Calculated properties

Compound & Symmetry & System & Functional & Result \\
\hline
Bi2Te3 & - & sheet & PBE & ⟨d$_{NN}$⟩ 3.123 Å; distance between the outermost atomic planes 7.566 Å; lattice constant a 4.431 Å; average Bi-site bond length (6 nearest neighbors) 3.185 Å \\
InGaAl2N4 & P3m1 & +1% uniaxial strain along [1-100] & PBEsol+D3 & direction-averaged hole mass m$_{h}$ (harmonic mean) 0.665 m₀ \\